| Compound | Case | Theory | Remark | Result |
|---|---|---|---|---|
| non-crystalline InGaZnO₄ formed by cooling at 3 kelvin per picosecond | O atom (bonded to 1 In, 1 Ga and 1 Zn; 3.12 Å from the defect) at an O vacancy (charge +2; the missing O was bonded to 3 Ga; nearest metals Ga at 1.7 Å, Ga at 2.1 Å, Ga at 2.7 Å, Ga at 2.7 Å and In at 3.3 Å) | HSE06 on r2SCAN geometries | such values missed their lab check; a learned potential made the glass; includes a lasting rearrangement of the glass | quadrupole coupling C_Q of ¹⁷O 5.60 MHz |
| amorphous mixed oxide of indium, gallium and zinc in the atomic proportions 3:1:2 | O atom (bonded to 2 In and 2 Zn; 2.78 Å from the defect) at an O vacancy (charge +2; the missing O was bonded to 1 In, 1 Ga and 2 Zn; nearest metals Zn at 2.0 Å, Zn at 2.3 Å, In at 2.6 Å, Ga at 2.6 Å and In at 3.3 Å) | r2SCAN | such values missed their lab check; a learned potential made the glass | quadrupole coupling C_Q of ¹⁷O -2.37 MHz; field-gradient asymmetry η 0.88 |
| amorphous In₂O₃ (a-In₂O₃) | O atom (bonded to 4 In; 2.67 Å from the defect) at interstitial H (charge -1; as H on metal; nearest metals In at 1.8 Å, In at 1.9 Å, In at 2.8 Å, In at 2.9 Å and In at 3.5 Å) | LAK on r2SCAN geometries | such values missed their lab check; a learned potential made the glass; usually not the lowest form at this charge | quadrupole coupling C_Q of ¹⁷O 2.30 MHz |
| amorphous In-Ga-Zn oxide (In:Ga:Zn = 2:3:1) | O atom (bonded to 2 Ga and 1 Zn; 3.43 Å from the defect) at interstitial H (charge -1; as H on metal; nearest metals Ga at 1.5 Å, Ga at 1.9 Å, Ga at 3.1 Å, Ga at 3.6 Å and In at 3.8 Å) | HSE06 on r2SCAN geometries | such values missed their lab check; a learned potential made the glass; usually not the lowest form at this charge; includes a lasting rearrangement of the glass | quadrupole coupling C_Q of ¹⁷O 5.30 MHz |